* oxygen vacancy complexed with 2 H in the vicinity of the interface of amorphous Al₂O₃ with bixbyite-type In₂O₃(001), at a depth of 1.2 Å in amorphous Al₂O₃ from interface 1: r2SCAN (remark: one site in one model; shallow levels aren't counted; the passivant doesn't stay bonded at the defect; includes a wider rearrangement of the stack; its depth differs with its charge) stable charge across the gap of bixbyite In2O3 4 e
* Cu₂O(100) with 5.6 bridging OH per 100 Å² (model for the native oxide on copper), reaction Ru(EtCp)(dmpd) → C14H19Ru* + H* (by C-H scission; Ru(EtCp)(dmpd) = (2,4-dimethylpentadienyl)(ethylcyclopentadienyl)ruthenium), surface cell area 1.43 nm²: HSE06-D3(BJ)//r2SCAN+rVV10 (remark: not checked against measurements) reaction energy (from the separated reactants to the adsorbed products) 0.03 eV
* adsorbed SiSiSi on Ru(0001): optB88-vdW//rev-vdW-DF2 (remark: the same calculation in rev-vdW-DF2 missed its lab check; an adsorbate's atoms are at most weakly bonded to each other; some starts fell apart, so it may be short-lived) formation energy (against SiH4(g) and H2(g)) -3.14 eV
* bare Cu(111), full inhibitor layer of pyrrole (bound by pyrrole → C4H4N* + ½ H2), 1.48 nm² cell, 4.0 molecules per nm²: r2SCAN+rVV10 (remark: the full layer is unfavourable at 200 °C and 100 Pa) mean length of the C-Cu bonds to the surface 2.24 Å, mean length of the N-Cu bonds to the surface 2.02 Å, mean Bader charge of a molecule's largest adsorbed fragment -0.50 e, change in the cell's dipole moment from the uninhibited surface (positive if its positive end points outward) 0.38 e Å
* gas-phase dissociative electron attachment e⁻ + Hf(NH2)3(NMe2) → Hf(NH2)3 + NMe2⁻: B2GP-PLYP-D3(BJ)//ωB97X-D3(BJ) (remark: not checked against measurements) thermochemical threshold energy at 0 K 3.68 eV
* C in an interstitial site at the commensurate RuAl(110)/TaN(0001) interface, TaN in the WC-type structure with Ta termination, one solute per 1.51 nm² of interface, lattice-matched at 6:10 surface cells with a 24.7° twist, mismatch strain of 1.6% and -0.5% taken up by TaN: r2SCAN (remark: not checked against measurements; an idealized interface, with no sites tried inside the TaN; a lower, rearranged form isn't counted; the host has moments that may be an artifact; the conductor would break within itself first) free-surface segregation energy from an interstitial site in bulk RuAl (negative if bound) (solute on the TaN fracture surface) -1.75 eV
* F on O's site in amorphous InGaZnO4 (cooled at 270 K/ps), at an O site originally bonded to Ga at 1.84 Å, Zn at 2.05 Å, In at 2.14 Å, Zn at 2.18 Å, Fermi level at the conduction band minimum, against ½F2 and ½O2: DD-PBE0 (remark: a learned potential made the glass; not checked against measurements; one site in one model) formation energy (charge +1) 0.03 eV, formation energy (charge -1) 0.83 eV
* NH₃(a) → NH₂(a) + H(a) on the W(110) facet: harmonic transition-state theory on r2SCAN+rVV10//rev-vdW-DF2 (remark: the same calculation in rev-vdW-DF2 missed its lab check on barriers) log10 of the forward rate constant in s⁻¹ (200 °C) 4.9, log10 of the forward rate constant in s⁻¹ (300 °C) 6.1, log10 of the forward rate constant in s⁻¹ (400 °C) 7.0, log10 of the backward rate constant in s⁻¹ (300 °C, per site at unit coverages) -2.7, log10 of the reaction probability per collision from the gas (300 °C) 0.0
* wurtzite-phase Al₀.₆₇Sc₀.₃₃N(0001) film with top and bottom TiN(001) electrodes shorted together, film thickness 8 cation planes, less abundant cation ordered in zigzag chains, rock-salt-structured TiN strained in-plane to match the film, atomically sharp interfaces, single-domain state: r2SCAN+rVV10 (remark: this method missed its lab check; the electrode is strained by up to 5.6%; a band edge is near the Fermi level in r2SCAN+rVV10, so carriers may spill into the film; includes any change in the interface's bonding) change in the electron barrier on polarization switching (pointing away from the electrode minus toward it) 1.04 eV, change in the electron barrier on polarization switching (pointing away from the electrode minus toward it, scaled to a thick film) 1.16 eV, effective screening length 0.048 Å
* the aqueous equilibrium [Cu(H2O)4]⁺ + C2H2N3⁻ ⇌ [Cu(C2H3N3)(OH)] + 3 H2O, ligand, in any protonation state: 1,2,4-triazole: DLPNO-CCSD(T)/CBS//B3LYP-D4 plus ωB97M-V/SMD solvation with no outer waters (remark: the same calculation in ωB97M-V/SMD missed its lab check; the method's mean absolute error on like measurements is 9.5 log units) log10 of the binding constant at 25 °C 17.2
* amorphous In-Ga-Zn-O (In:Ga:Zn = 2:1:1), In atom (bonded to 5 O at 2.06 to 2.24 Å), non-defective cell, melt-quench realization 5: LAK on r2SCAN geometries (remark: such values missed their lab check, which had only other elements; a learned potential made the glass) quadrupole coupling C_Q of ¹¹⁵In 244 MHz
* amorphous In-Ga-Zn oxide (In:Ga:Zn = 4:1:1), hydroxyl's H at interstitial H (charge +1): HSE06 on r2SCAN geometries (remark: such values missed their lab check, which had only other elements; a learned potential made the glass; some sites aren't minima in HSE06; some sites include a lasting rearrangement of the glass) size of the quadrupole coupling C_Q of ²H (mean over 16 sites) 0.222 MHz, size of the quadrupole coupling C_Q of ²H (lowest of 16 sites) 0.138 MHz, size of the quadrupole coupling C_Q of ²H (highest of 16 sites) 0.284 MHz, scatter (1σ) of the size of the quadrupole coupling C_Q of ²H (over 16 sites) 0.044 MHz, size of the quadrupole coupling C_Q of ²H (mean over the 3 sites where its O is bonded to 2 In) 0.219 MHz, size of the quadrupole coupling C_Q of ²H (mean over the 5 sites where its O is bonded to 2 In and 1 Zn) 0.214 MHz
* gas-phase reaction [ZnEt2]2 → 2 ZnEt2: CCSD(T)//PBE0-D3(BJ) (remark: not checked against measurements; the dimer is a loose pair) dissociation enthalpy at 298 K 30.6 kJ/mol
* hydroxylated m-ZrO₂(1̄11), bridging OH coverage 4.5 nm⁻², (cyclopentadienyl)tris(dimethylamido)hafnium adsorbed, surface cell area 1.33 nm²: transition-state theory on HSE06-D3(BJ)//r2SCAN+rVV10 (remark: not checked against measurements; a lower, reacted state exists; includes a rearrangement of the surface) Arrhenius activation energy of molecular desorption (250 °C) 1.46 eV, log10 of the rate constant of molecular desorption in s⁻¹ (150 °C) 5.5, log10 of the rate constant of molecular desorption in s⁻¹ (250 °C) 8.8, log10 of the rate constant of molecular desorption in s⁻¹ (350 °C) 11.1, log10 of the rate constant of molecular desorption in s⁻¹ (450 °C) 12.7
* adsorbed MoF₃ on Mo(111): detailed balance with unit sticking on RPBE//rev-vdW-DF2 (remark: the same calculation in rev-vdW-DF2 missed its lab check on binding energies) log10 of the desorption rate constant in s⁻¹ (200 °C) -33.6, log10 of the desorption rate constant in s⁻¹ (300 °C) -24.6, log10 of the desorption rate constant in s⁻¹ (400 °C) -18.3
* FeI(CO)⁺ → CO⁺ + FeI (gas phase): ωB97M-V//ωB97X-D3(BJ) (remark: not checked against measurements; a ground state's spin is unsure) dissociation energy at 0 K 7.90 eV
* gas-phase silylation Ta((CH3)3CN)(N(CH3)2)3 + Si2H6 → Ta((CH3)3CN)(N(CH3)2)2(SiH3) + SiH3N(CH3)2: ωB97M-V//ωB97X-D3(BJ) (remark: not checked against measurements) activation enthalpy at 298 K (from separated reactants, singlet path) 51.5 kJ/mol
* a-In-Zn-O (cation ratio In:Zn = 1:5), Zn atom (neighbours O at 1.88 and 1.89 Å; nearest metal Zn at 2.48 Å; 2.3 Å from the defect) with the most spin in its sphere at an O vacancy (charge +1; the missing O was bonded to 1 In and 3 Zn; nearest metals Zn at 1.7 Å, Zn at 2.3 Å, Zn at 2.4 Å, In at 2.6 Å and Zn at 3.3 Å): LAK on r2SCAN geometries (remark: a learned potential made the glass; this form is never the stable one in HSE06) net s spin on the atom (in its PAW sphere) 0.077 electrons, net p spin on the atom (in its PAW sphere) 0.065 electrons, net d spin on the atom (in its PAW sphere) 0.005 electrons
* *CH₃C(O)CHC(CH)O → *CH₃C(O)CHC(C)O + *H on CoSi₂(111) (Si-terminated): harmonic transition-state theory on rev-vdW-DF2 (remark: this method missed its lab check on barriers; the surface itself rearranges) log10 of the forward rate constant in s⁻¹ (200 °C) 4.4, log10 of the forward rate constant in s⁻¹ (300 °C) 5.9, log10 of the forward rate constant in s⁻¹ (400 °C) 7.1, log10 of the backward rate constant in s⁻¹ (300 °C, per site at unit coverages) 6.7
* HF/fluorinated α-Al₂O₃(0001), θ(HF) = 2.9 nm⁻², bridging F before adsorption 15.3 nm⁻², 1.37 nm² supercell: r2SCAN+rVV10 (remark: a rebuilt layer, which a real surface needn't reach) mean Bader charge (added F bonded to 3 Al, with at least one of those over 0.6 Å above it) -0.93 e, mean F-Al bond length (added F bonded to 3 Al, with at least one of those over 0.6 Å above it) 1.949 Å
* gas-phase reaction Si(CH3)3(OCH3) + Si(NH2)4 → Si(CH3)3(NHSi(NH2)3) + CH3OH, second reactant: a molecular model of an amino group; surface modeled: silicon nitride: ωB97M-V//ωB97X-D3(BJ) (remark: not checked against measurements) activation enthalpy at 298 K (from separated reactants, singlet path) 132.5 kJ/mol
* the transition state of the gas-phase protolysis Si(CH3)3(N(CH3)2) + HI → SiI(CH3)2(N(CH3)2) + CH4, singlet path: ωB97X-D3(BJ) H-C distance (forming bond) 1.30 Å, H-C Mayer bond order (forming bond) 0.44
* wz-GaN with a cation-site Y concentration of 8.33%, (0001) thin film under -3% biaxial strain, one quasirandom Ga₄₄Y₄N₄₈ supercell: r2SCAN (remark: not checked against measurements) lattice constant a 3.142 Å, lattice constant c 5.324 Å
* gaseous MoO2, 10 Pa in 100 Pa N₂: unimolecular rate theory on r2SCAN-D4//PBE0-D3(BJ) (remark: the same calculation in ωB97M-V missed its lab check on main-group rates) log10 of an upper bound on the total one-step unimolecular decomposition rate in s⁻¹ (100 °C) -79.3, log10 of an upper bound on the total one-step unimolecular decomposition rate in s⁻¹ (200 °C) -60.5, log10 of an upper bound on the total one-step unimolecular decomposition rate in s⁻¹ (300 °C) -48.2, log10 of an upper bound on the total one-step unimolecular decomposition rate in s⁻¹ (400 °C) -39.7
* In adatom on free-standing 1H-MoTe₂ monolayer with a Mo monovacancy: r2SCAN+rVV10 (remark: this method missed its lab check) binding energy (at its deepest site, against the free atom, positive if bound) 3.63 eV, energy relative to the free atom (at the transition state for passing through) -1.76 eV, energy relative to bulk In (at its deepest site) -0.98 eV, energy relative to bulk In (at the transition state for passing through) 0.88 eV, energy relative to an adatom on the pristine sheet (at its deepest site) -2.36 eV, energy relative to an adatom on the pristine sheet (at the transition state for passing through) -0.50 eV
* CH₃N(C)CH₂CH(CH₂)O(a) → CH₃N(C)CH₂CHCH₂(a) + O(a) on the Ni(111) facet: RPBE//rev-vdW-DF2 (remark: not checked against measurements) reaction energy (each species adsorbed separately) -0.68 eV
* an isolated pair of neutral Ge and Tc atoms, lowest electronic state found, relative to the separate atoms: scalar-relativistic r2SCAN (remark: not checked against measurements; r2SCAN's free Tc atom has a configuration that isn't the lowest in CCSD(T)) interaction energy (1 Å apart) 150.2 eV, interaction energy (1.1 Å apart) 95.76 eV, interaction energy (1.2 Å apart) 61.09 eV, interaction energy (1.3 Å apart) 38.65 eV, interaction energy (1.4 Å apart) 23.55 eV, interaction energy (1.5 Å apart) 13.75 eV
* gaseous isopropoxodimethylindium (InMe2(OiPr)), O atom (bonded to C and In), isolated gas-phase molecule: RPBE ΔSCF on r2SCAN+rVV10 geometries (remark: its lab check passed, but lacked some of these elements) core-level O 1s binding energy (from the vacuum level, calibrated to one measured line) 535.69 eV, core-level O 1s binding-energy shift (relative to O bonded to 2 H in gaseous H2O) -4.21 eV
* gaseous Rh(MeCp)(C2H4)2, name: bis(ethylene)(methylcyclopentadienyl)rhodium: binary-encounter-Bethe (BEB) theory on Hartree-Fock orbitals with an ωB97M-V threshold (remark: not checked against measurements; Hartree-Fock's electronic state may differ from DFT's) total electron-impact ionization cross section at 50 eV 27.6 Å², total electron-impact ionization cross section at 70 eV 29.3 Å², total electron-impact ionization cross section at 100 eV 28.6 Å², total electron-impact ionization cross section at 200 eV 22.9 Å², total electron-impact ionization cross section at 500 eV 13.5 Å², total electron-impact ionization cross section at 1000 eV 8.20 Å²
* gas-phase EI fragmentation CrO₂Br₂ + e⁻ → [CrO₂Br]⁺ + Br + 2e⁻: B2GP-PLYP-D3(BJ)//ωB97X-D3(BJ) (remark: not checked against measurements; a ground state's spin is unsure) thermochemical threshold energy at 0 K 12.71 eV
* gas-phase ion-pair formation e⁻ + i-C3F7OCH3 → CH3OCFCF3⁺ + CF3⁻ + e⁻, parent molecule: heptafluoroisopropyl methyl ether: r2SCAN-D4//ωB97X-D3(BJ) (remark: not checked against measurements) thermochemical threshold energy at 0 K 9.46 eV
* Si–N bond cleavage in Si(NH₂)₃-N(CH₃)SiH₃ (a cluster model of SiCN) by F⁻ in aqueous solution, with 3 extra explicit water molecules and 1 M etchant, via an associative route: ωB97M-V/SMD//B3LYP-D4 (remark: this method missed its lab check; the change with temperature is unreliable; ωB97M-V's Si-N barriers are far below those from measured etch rates) Gibbs energy barrier at 80 °C (largest rise from the reactants or any minimum reached first) 92.1 kJ/mol, log10 of the Eyring rate per bond in s⁻¹ (80 °C, 1 mol/L of etchant) -0.8